DFT-LDA gives Mn$_2$OsSi (manganese osmium silicide) (Pmmm) (+2.4% biaxial strain in the (100) plane, other dimensions held) (remark: doubtful) a magnetization M of 0.51 μB/atom.